Computed values

beta-Si$_3$N$_4$, substitutional Zn on the Si site, charge 0, spin 1, about Cs symmetry, nucleus: N with 2 Si at 1.66 to 1.67 Å and 1 Zn at 1.89 Å, 3.17 Å from the atom with the most spin, mean of 2 alike by r2SCAN on HSE06 geometries (remark: in a test radical the isotropic part was over 25% off the all-electron value) -> isotropic hyperfine parameter A$_{iso}$ of ¹⁴N 2.55 MHz, b(¹⁴N) in A∥ = a + 2b 1.44 MHz